We ran r²SCAN with HSE06 band edges on a Zn vacancy defect (Vac_Zn) in As2 O8 Sr1 Zn2 (space group P21/c, monoclinic) (site 4e at 0.43 0.07 0.72) (remark: further charges may be stable) and found that its zero-phonon line (ZPL) for electron capture at q = -1 is 2.40 eV, its reorganisation energy λ for electron capture by a centre of charge -1 is 1.32 eV, its mean energy of the phonons coupled to electron capture by a center of charge -1 is 64 meV, its Huang–Rhys factor S (lower bound, electron capture, q = -1) is 20.4, its classical CC-diagram barrier to nonradiative electron trapping by a defect of charge -1 is 0.23 eV and its photoluminescence peak energy for radiative recombination of a conduction-band electron with the defect in charge state -1 is 1.09 eV.